{"compound": "thermal atomic layer deposition of Rh on the (211) face of rhodium from (η4-buta-1,3-diene)(η5-cyclopentadienyl)rhodium(I) and then HCOOH", "system": "doses: 10 Pa for 2 s then 100 Pa for 10 s, with 5 s purges", "method": "a mean-field microkinetic model on optB88-vdW//rev-vdW-DF2 (worse than guessing on published processes)", "remark": "this model missed its lab check; every site acts as a step edge in the model; the precursor already loosens a ligand as it lands; the model has no sink for the precursor's carbon, so any that stays limits growth; self-limited growth", "net areal density of Rh atoms added per cycle at 400 °C [atoms/nm²]": 2.3}